Relaxed structures from a DFT study of interstitial H at the Frank partial of interstitial type in C (Fd-3m)

They can include metastable forms and reference structures, such as a clean host or a free molecule. Learned potentials proposed many of the starting structures, and made any amorphous part.

The defect in the dipole's cell (C624H, charge +1), relaxed in r2SCAN:
625
Lattice="13.1884 -13.3421 0.0001 13.2961 13.3421 0.0001 0 0 10.0687" pbc="T T T"
C 16.675 -8.153 0.004
C 16.701 -6.626 0.028
C 12.284 -6.459 0.008
C 18.183 -6.255 0.05
C 9.33 -6.069 0.004
C 13.761 -5.959 0.022
C 9.312 -4.504 0.028
C 13.77 -4.419 0.049
C 10.791 -3.915 0.046
C 15.318 3.924 0.046
C 12.336 4.425 0.049
C 16.797 4.515 0.028
C 12.346 5.966 0.022
C 16.779 6.082 0.003
C 7.922 6.255 0.05
C 13.823 6.469 0.007
C 9.403 6.629 0.028
C 9.43 8.158 0.002
C 18.206 -4.693 0.065
C 19.681 -4.327 0.066
C 15.265 -3.952 0.064
C 19.73 -2.749 0.08
C 15.285 -2.387 0.094
C 10.781 -2.345 0.079
C 7.78 -1.942 0.084
C 16.787 -1.926 0.12
C 12.289 -1.816 0.086
C 12.302 -0.25 0.112
C 13.807 0.257 0.111
C 13.819 1.824 0.086
C 9.318 1.924 0.126
C 18.339 1.95 0.083
C 10.82 2.391 0.097
C 15.328 2.353 0.077
C 6.37 2.743 0.091
C 10.841 3.956 0.066
C 6.423 4.324 0.071
C 7.897 4.691 0.068
C 16.785 -0.307 0.181
C 9.327 0.307 0.191
C 7.851 -0.163 0.295
C 18.269 0.16 0.271
H 20.24 0.679 0.302
C 5.33 -0.902 1.008
C 23.554 -1.247 1.135
C 3.876 -0.722 1.073
C 22.208 -0.693 1.09
C 3.867 0.713 1.095
C 22.242 0.742 1.086
C 2.532 1.26 1.144
C 12.996 -12.576 1.157
C 15.849 -10.583 1.205
C 11.588 -10.526 1.193
C 13.01 -10.006 1.206
C 8.645 -8.678 1.228
C 13.016 -8.491 1.235
C 10.097 -8.058 1.236
C 14.476 -8.011 1.248
C 7.135 -6.301 1.245
C 7.115 -4.747 1.247
C 4.12 -3.135 1.191
C 21.945 -3.107 1.222
C 23.438 -2.748 1.202
C 5.548 -2.389 1.183
C 24.911 1.28 1.153
C 4.157 3.115 1.224
C 22.005 3.178 1.208
C 18.974 6.319 1.244
C 11.63 8.019 1.247
C 16.015 8.077 1.231
C 13.091 8.5 1.232
C 17.471 8.709 1.22
C 13.096 10.015 1.203
C 14.518 10.537 1.19
C 14.488 12.073 1.151
C 13.106 12.585 1.157
C 17.394 -8.726 1.26
C 18.911 -6.851 1.31
C 10.075 -6.53 1.259
C 14.493 -6.489 1.275
C 15.978 -6.057 1.292
C 11.544 -5.96 1.273
C 20.408 -4.934 1.306
C 15.999 -4.506 1.317
C 11.538 -4.414 1.299
C 17.489 -4.091 1.333
C 8.566 -4.033 1.291
C 13.03 -3.894 1.312
C 8.534 -2.417 1.332
C 13.036 -2.339 1.339
C 10.034 -1.83 1.348
C 20.875 1.054 1.26
C 16.077 1.838 1.345
C 13.072 2.347 1.339
C 17.578 2.426 1.332
C 20.584 2.473 1.253
C 13.078 3.902 1.312
C 17.544 4.047 1.29
C 8.619 4.094 1.336
C 14.571 4.424 1.298
C 10.107 4.512 1.318
C 18.994 4.763 1.252
C 5.697 4.936 1.308
C 14.564 5.972 1.271
C 10.129 6.062 1.292
C 11.613 6.496 1.274
C 16.035 6.546 1.256
C 7.195 6.853 1.309
C 8.709 8.732 1.258
C 17.525 -2.495 1.369
C 19.027 -2.091 1.412
C 14.545 -1.842 1.354
C 14.552 -0.27 1.377
C 10.061 -0.233 1.411
C 16.053 0.24 1.406
C 11.558 0.276 1.38
C 11.563 1.849 1.356
C 7.086 2.096 1.421
C 8.583 2.501 1.375
C 19.001 -0.42 1.65
C 7.121 0.435 1.665
C 5.732 -0.067 2.157
C 20.389 0.096 2.221
C 4.636 1.047 2.343
C 13.672 -12.063 2.42
C 3.355 -2.729 2.436
C 3.249 -1.243 2.363
C 21.469 -1.03 2.354
C 1.859 -0.753 2.397
C 24.245 -0.746 2.403
C 1.854 0.756 2.405
C 24.255 0.762 2.403
C 22.879 1.263 2.392
C 12.429 12.072 2.416
C 13.713 -10.525 2.459
C 10.874 -10.027 2.461
C 15.156 -10.045 2.47
C 10.841 -8.523 2.488
C 15.193 -8.546 2.501
C 16.676 -8.152 2.521
C 12.289 -7.983 2.5
C 7.869 -6.733 2.505
C 16.703 -6.624 2.546
C 12.285 -6.458 2.526
C 9.33 -6.067 2.522
C 13.762 -5.958 2.539
C 9.312 -4.502 2.546
C 6.379 -4.317 2.493
C 6.321 -2.76 2.479
C 21.239 -2.508 2.477
C 4.864 2.519 2.477
C 22.763 2.75 2.45
C 19.782 2.812 2.514
C 19.725 4.352 2.51
C 16.796 4.516 2.545
C 21.191 5.077 2.496
C 12.346 5.966 2.538
C 16.778 6.083 2.52
C 13.823 6.469 2.524
C 9.403 6.63 2.545
C 18.239 6.754 2.503
C 13.82 7.995 2.497
C 9.43 8.159 2.519
C 18.215 8.29 2.487
C 15.269 8.538 2.483
C 10.912 8.554 2.499
C 15.24 10.042 2.454
C 10.948 10.055 2.467
C 12.391 10.534 2.455
C 18.185 -6.252 2.567
C 18.209 -4.687 2.583
C 13.771 -4.417 2.566
C 19.684 -4.32 2.584
C 10.791 -3.914 2.564
C 15.267 -3.949 2.581
C 19.737 -2.737 2.603
C 15.288 -2.384 2.61
C 10.782 -2.344 2.596
C 7.78 -1.942 2.601
C 16.791 -1.917 2.638
C 12.29 -1.816 2.603
C 12.302 -0.25 2.628
C 13.808 0.257 2.627
C 13.819 1.824 2.602
C 9.318 1.924 2.643
C 18.328 1.963 2.603
C 10.82 2.391 2.613
C 15.328 2.354 2.594
C 6.37 2.743 2.608
C 15.317 3.924 2.562
C 10.841 3.956 2.583
C 6.423 4.324 2.588
C 12.336 4.426 2.566
C 7.897 4.691 2.585
C 7.922 6.256 2.567
C 16.784 -0.299 2.701
C 9.327 0.307 2.708
C 7.851 -0.163 2.812
C 18.26 0.175 2.802
C 5.33 -0.902 3.525
C 3.876 -0.722 3.59
C 22.245 -0.702 3.617
C 3.867 0.713 3.612
C 22.238 0.737 3.608
C 20.782 0.927 3.569
C 13 -12.576 3.676
C 15.849 -10.583 3.723
C 11.592 -10.525 3.713
C 13.012 -10.005 3.724
C 8.639 -8.689 3.744
C 4.12 -3.135 3.708
C 21.949 -3.107 3.739
C 23.445 -2.75 3.721
C 5.548 -2.389 3.701
C 23.575 -1.25 3.663
C 2.532 1.26 3.661
C 24.918 1.28 3.676
C 20.56 2.416 3.724
C 4.157 3.115 3.741
C 21.992 3.155 3.721
C 16.015 8.078 3.749
C 13.091 8.5 3.749
C 17.471 8.709 3.737
C 13.097 10.015 3.72
C 14.519 10.537 3.706
C 14.489 12.073 3.667
C 13.107 12.585 3.674
C 17.395 -8.726 3.777
C 13.017 -8.491 3.752
C 10.095 -8.062 3.754
C 14.477 -8.01 3.766
C 18.911 -6.851 3.826
C 10.074 -6.532 3.776
C 14.493 -6.488 3.792
C 7.134 -6.299 3.764
C 15.978 -6.056 3.809
C 11.544 -5.961 3.79
C 20.409 -4.933 3.822
C 7.115 -4.745 3.765
C 15.999 -4.506 3.834
C 11.537 -4.415 3.816
C 17.488 -4.09 3.85
C 8.566 -4.033 3.809
C 13.03 -3.894 3.829
C 8.534 -2.416 3.849
C 13.078 3.902 3.829
C 17.54 4.051 3.81
C 14.57 4.425 3.815
C 10.107 4.511 3.835
C 18.989 4.774 3.773
C 5.697 4.936 3.825
C 14.564 5.972 3.788
C 10.129 6.062 3.808
C 18.971 6.324 3.765
C 11.614 6.496 3.791
C 16.034 6.547 3.774
C 7.195 6.854 3.826
C 11.63 8.019 3.763
C 8.711 8.732 3.774
C 17.523 -2.496 3.886
C 13.036 -2.339 3.856
C 19.02 -2.092 3.931
C 10.034 -1.83 3.865
C 14.545 -1.842 3.87
C 14.551 -0.269 3.894
C 10.06 -0.233 3.929
C 16.048 0.241 3.923
C 11.558 0.276 3.897
C 11.563 1.849 3.873
C 16.073 1.84 3.864
C 7.086 2.096 3.938
C 13.072 2.347 3.856
C 17.572 2.431 3.851
C 8.583 2.501 3.892
C 8.619 4.094 3.853
C 18.986 -0.428 4.176
C 7.121 0.435 4.182
C 5.732 -0.067 4.674
C 20.375 0.077 4.687
C 13.673 -12.064 4.939
C 3.249 -1.243 4.88
C 21.471 -1.04 4.859
C 1.859 -0.753 4.914
C 24.255 -0.748 4.923
C 1.855 0.756 4.923
C 24.251 0.763 4.919
C 4.636 1.047 4.86
C 22.864 1.256 4.891
C 12.436 12.072 4.937
C 13.714 -10.525 4.977
C 10.869 -10.029 4.977
C 15.157 -10.045 4.988
C 10.84 -8.525 5.005
C 15.193 -8.546 5.019
C 16.676 -8.153 5.038
C 12.288 -7.984 5.017
C 7.868 -6.736 5.022
C 12.285 -6.459 5.043
C 9.33 -6.068 5.039
C 6.379 -4.317 5.011
C 6.321 -2.76 4.997
C 3.355 -2.73 4.953
C 21.242 -2.514 4.991
C 4.864 2.519 4.994
C 22.756 2.744 4.962
C 19.784 2.782 5.008
C 19.727 4.339 5.017
C 21.188 5.07 5.009
C 16.777 6.084 5.038
C 13.823 6.469 5.041
C 18.238 6.756 5.022
C 13.82 7.995 5.014
C 9.431 8.157 5.036
C 18.215 8.291 5.005
C 15.269 8.538 5.001
C 10.913 8.552 5.016
C 15.24 10.042 4.972
C 10.951 10.052 4.985
C 12.394 10.533 4.973
C 16.702 -6.625 5.062
C 18.184 -6.253 5.083
C 13.761 -5.959 5.056
C 18.208 -4.689 5.099
C 9.312 -4.503 5.063
C 13.77 -4.419 5.082
C 19.683 -4.322 5.1
C 15.265 -3.951 5.098
C 10.791 -3.915 5.081
C 19.736 -2.741 5.118
C 15.285 -2.386 5.127
C 10.781 -2.345 5.113
C 7.78 -1.942 5.118
C 12.289 -1.816 5.12
C 12.301 -0.25 5.146
C 13.805 0.257 5.144
C 13.818 1.824 5.12
C 18.326 1.957 5.118
C 10.82 2.391 5.131
C 15.325 2.354 5.112
C 6.37 2.743 5.125
C 15.316 3.925 5.08
C 10.841 3.956 5.1
C 6.423 4.324 5.105
C 12.336 4.426 5.083
C 16.794 4.518 5.063
C 7.897 4.691 5.102
C 12.346 5.966 5.056
C 7.922 6.255 5.084
C 9.404 6.629 5.062
C 16.786 -1.921 5.154
C 16.777 -0.302 5.218
C 9.327 0.307 5.225
C 9.318 1.924 5.16
C 7.851 -0.163 5.329
C 18.25 0.167 5.319
C 5.33 -0.902 6.043
C 20.775 0.912 6.03
C 3.876 -0.722 6.108
C 22.243 -0.707 6.122
C 3.867 0.713 6.13
C 22.231 0.731 6.109
C 12.998 -12.576 6.194
C 15.849 -10.584 6.24
C 11.589 -10.527 6.228
C 13.01 -10.006 6.241
C 4.119 -3.135 6.226
C 23.445 -2.753 6.237
C 5.548 -2.389 6.218
C 23.576 -1.253 6.176
C 2.532 1.259 6.179
C 24.913 1.279 6.19
C 20.558 2.402 6.223
C 21.987 3.149 6.231
C 13.098 10.015 6.238
C 14.519 10.537 6.224
C 14.49 12.073 6.186
C 13.109 12.585 6.193
C 8.636 -8.695 6.258
C 17.394 -8.726 6.294
C 13.015 -8.492 6.269
C 10.092 -8.065 6.269
C 14.476 -8.012 6.283
C 18.911 -6.852 6.343
C 10.072 -6.534 6.293
C 14.492 -6.49 6.309
C 7.134 -6.302 6.28
C 15.976 -6.058 6.325
C 11.543 -5.962 6.307
C 20.409 -4.936 6.338
C 7.115 -4.747 6.282
C 11.536 -4.416 6.333
C 8.566 -4.034 6.326
C 13.028 -3.895 6.346
C 21.949 -3.113 6.254
C 4.157 3.115 6.259
C 13.078 3.902 6.347
C 17.541 4.048 6.326
C 14.57 4.425 6.333
C 18.991 4.763 6.285
C 5.697 4.936 6.342
C 14.564 5.972 6.306
C 10.13 6.062 6.326
C 18.972 6.319 6.28
C 11.614 6.495 6.309
C 16.034 6.547 6.292
C 7.195 6.852 6.342
C 11.631 8.018 6.281
C 16.015 8.078 6.267
C 13.092 8.5 6.267
C 8.712 8.728 6.291
C 17.471 8.709 6.255
C 15.997 -4.509 6.35
C 17.485 -4.095 6.366
C 17.519 -2.503 6.4
C 8.534 -2.417 6.367
C 13.034 -2.34 6.373
C 19.017 -2.101 6.441
C 10.034 -1.83 6.382
C 14.541 -1.844 6.387
C 14.547 -0.27 6.411
C 10.06 -0.233 6.446
C 16.04 0.237 6.438
C 11.558 0.276 6.415
C 11.563 1.849 6.391
C 16.071 1.838 6.38
C 13.071 2.347 6.374
C 17.57 2.428 6.365
C 8.583 2.501 6.409
C 8.619 4.094 6.37
C 10.107 4.511 6.352
C 7.086 2.096 6.455
C 18.977 -0.44 6.674
C 7.121 0.435 6.699
C 5.732 -0.067 7.191
C 20.368 0.064 7.151
C 3.249 -1.243 7.398
C 21.472 -1.048 7.358
C 1.859 -0.753 7.433
C 24.251 -0.748 7.438
C 1.854 0.756 7.441
C 24.244 0.762 7.434
C 4.636 1.047 7.378
C 22.854 1.252 7.4
C 13.671 -12.064 7.457
C 13.713 -10.526 7.494
C 10.866 -10.031 7.493
C 15.156 -10.046 7.505
C 10.838 -8.527 7.521
C 15.193 -8.547 7.536
C 12.287 -7.986 7.534
C 7.868 -6.738 7.538
C 6.379 -4.318 7.527
C 6.321 -2.76 7.514
C 3.354 -2.729 7.471
C 21.24 -2.519 7.504
C 4.864 2.519 7.511
C 22.751 2.74 7.475
C 19.781 2.771 7.518
C 19.729 4.332 7.531
C 21.187 5.066 7.524
C 18.24 6.752 7.538
C 13.82 7.995 7.532
C 18.216 8.289 7.522
C 15.269 8.538 7.519
C 10.913 8.552 7.534
C 15.24 10.042 7.489
C 10.951 10.051 7.501
C 12.393 10.533 7.491
C 12.433 12.072 7.454
C 16.675 -8.154 7.555
C 16.701 -6.627 7.579
C 12.284 -6.46 7.56
C 18.183 -6.255 7.6
C 9.329 -6.07 7.556
C 13.76 -5.96 7.573
C 18.206 -4.694 7.615
C 9.311 -4.504 7.58
C 13.769 -4.42 7.599
C 19.682 -4.328 7.615
C 15.262 -3.954 7.615
C 10.791 -3.915 7.598
C 19.73 -2.751 7.629
C 15.281 -2.39 7.643
C 10.781 -2.345 7.63
C 7.78 -1.942 7.635
C 12.289 -1.817 7.637
C 13.819 1.824 7.638
C 18.324 1.956 7.631
C 10.82 2.391 7.648
C 15.327 2.353 7.629
C 6.37 2.743 7.642
C 15.317 3.924 7.598
C 10.841 3.956 7.617
C 6.423 4.323 7.622
C 12.336 4.425 7.6
C 16.796 4.516 7.58
C 7.897 4.691 7.619
C 12.346 5.966 7.573
C 16.779 6.082 7.555
C 7.922 6.254 7.601
C 13.822 6.469 7.559
C 9.404 6.628 7.579
C 9.431 8.156 7.552
C 16.778 -1.931 7.668
C 16.768 -0.31 7.726
C 12.301 -0.25 7.664
C 9.327 0.307 7.742
C 13.806 0.257 7.662
C 9.318 1.924 7.678
C 7.851 -0.163 7.846
C 18.232 0.141 7.817
C 20.758 0.89 8.499
C 5.33 -0.902 8.56
C 3.876 -0.722 8.625
C 22.241 -0.709 8.629
C 3.867 0.713 8.647
C 22.218 0.726 8.622
C 12.994 -12.576 8.712
C 11.586 -10.527 8.744
C 4.12 -3.136 8.743
C 5.548 -2.389 8.735
C 23.572 -1.255 8.693
C 2.532 1.259 8.696
C 24.908 1.279 8.706
C 20.553 2.389 8.741
C 21.985 3.144 8.746
C 14.518 10.537 8.742
C 14.488 12.073 8.704
C 13.106 12.585 8.71
C 15.849 -10.584 8.757
C 13.008 -10.006 8.758
C 8.634 -8.697 8.774
C 17.394 -8.726 8.811
C 13.014 -8.492 8.786
C 10.092 -8.066 8.786
C 14.475 -8.012 8.8
C 10.072 -6.535 8.809
C 14.491 -6.491 8.827
C 7.135 -6.303 8.796
C 15.974 -6.061 8.843
C 11.543 -5.963 8.824
C 7.115 -4.747 8.798
C 8.566 -4.034 8.842
C 21.95 -3.114 8.768
C 23.444 -2.754 8.753
C 4.157 3.115 8.776
C 17.545 4.046 8.843
C 14.571 4.424 8.85
C 18.995 4.757 8.802
C 14.564 5.972 8.823
C 10.129 6.062 8.843
C 18.975 6.316 8.798
C 11.614 6.496 8.826
C 16.035 6.546 8.808
C 11.63 8.018 8.798
C 16.015 8.077 8.783
C 13.091 8.5 8.784
C 8.711 8.727 8.808
C 17.472 8.709 8.772
C 13.096 10.015 8.755
C 18.911 -6.852 8.861
C 20.409 -4.936 8.855
C 15.994 -4.513 8.868
C 11.536 -4.416 8.85
C 17.479 -4.103 8.883
C 13.029 -3.895 8.864
C 17.507 -2.521 8.916
C 8.534 -2.417 8.883
C 13.035 -2.34 8.891
C 18.992 -2.134 8.949
C 10.034 -1.83 8.899
C 14.543 -1.844 8.905
C 14.55 -0.271 8.93
C 11.558 0.276 8.932
C 11.563 1.849 8.908
C 16.077 1.837 8.898
C 13.072 2.347 8.891
C 17.579 2.426 8.881
C 8.583 2.501 8.926
C 13.078 3.902 8.864
C 8.619 4.094 8.888
C 10.107 4.511 8.87
C 5.697 4.936 8.859
C 7.195 6.852 8.86
C 10.06 -0.233 8.963
C 16.048 0.238 8.956
C 7.086 2.096 8.973
C 18.93 -0.499 9.129
C 7.121 0.435 9.217
C 20.296 -0.1 9.454
C 5.732 -0.067 9.708
C 3.249 -1.243 9.915
C 21.437 -1.053 9.862
C 1.859 -0.753 9.949
C 24.237 0.764 9.95
C 4.636 1.047 9.895
C 22.843 1.262 9.917
C 13.671 -12.064 9.972
C 13.712 -10.525 10.01
C 10.867 -10.029 10.01
C 15.156 -10.046 10.022
C 10.838 -8.525 10.038
C 6.379 -4.318 10.044
C 6.321 -2.76 10.031
C 3.354 -2.729 9.987
C 21.237 -2.525 10.019
C 24.243 -0.746 9.955
C 1.854 0.756 9.957
C 4.864 2.519 10.028
C 22.749 2.748 9.992
C 19.797 2.761 10.047
C 21.191 5.069 10.042
C 13.82 7.995 10.049
C 18.216 8.29 10.038
C 15.269 8.538 10.035
C 15.24 10.042 10.006
C 10.948 10.053 10.019
C 12.391 10.534 10.008
C 12.429 12.073 9.972
C 15.193 -8.546 10.053
C 12.288 -7.985 10.051
C 7.868 -6.737 10.055
C 19.735 4.331 10.052
C 18.24 6.752 10.054
C 10.912 8.553 10.052
